DFT results

crystal & functional & remark & base-10 logarithm of the tunnel current density at breakdown [A/cm²] \\
\hline
10 µm thick 2H-GaN layer with a doping concentration of 6 × 10¹⁵ cm⁻³ & Band-to-band tunnelling model with HSE06 gap and PBE momentum matrix elements & - & -19.3 \\
20 µm of hexagonal (2H) carbon with a dopant density of 4×10¹⁵ cm⁻³ & Band-to-band tunnelling model with HSE06 gap and PBE momentum matrix elements & an upper limit & -20 \\
3C-BN (17 µm thick, doping 2e15 cm⁻³) & Quantum ESPRESSO (PBE) & an upper limit & -20 \\
InP (1.55 µm, 1e15 cm⁻³ doping) & band-to-band tunnelling in the simulated diode, from HSE06-matched PBE bands & - & -15.6 \\